First-principles data

According to r²SCAN, rhombohedral CdSb2PbO6 in R3 has a computed lowest direct band-gap energy E_dir of 1.858 eV.

According to evGW0@PBEsol, Hf2ZrSeS5 in Cm has a computed band-gap energy of 1.74 eV.